crystal  symmetry  case  functional  result
gallium nitride GaN  P6_3mc  ordered substitutional alloy with Be occupying 1/8 of the Ga sites, WZ structure, P3m1 Ga7BeN8 cell, charge state q = 0, tension ∥ [0001], other σij = 0  r2SCAN meta-GGA  volume change at 1% tensile strain 0.6 %; volume change at 2.5% tensile strain 1.5 %; volume change at 5% tensile strain 3.0 %; volume change at 7.5% tensile strain 4.8 %; volume change at 8.8% tensile strain 5.7 %; volume change at 9.4% tensile strain 6.2 %
aluminum nitride AlN  P6_3mc  wurtzite, uniaxial tension along [2-1-13], all other stress components relaxed  r2SCAN meta-GGA  volume change at 15% tensile strain 7.3 %; volume change at 17.5% tensile strain 8.3 %; volume change at 20% tensile strain 9.1 %; volume change at 22.5% tensile strain 9.7 %; volume change at 24.2% tensile strain 9.3 %; volume change at 25% tensile strain 9.3 %
Si  Fd-3m  ordered substitutional alloy with C occupying 1/32 of the Si sites, neutral Si31C supercell, space group I-43m, uniaxial tension along [111], all other stress components relaxed  r2SCAN meta-GGA  volume change at 12.8% tensile strain 9.8 %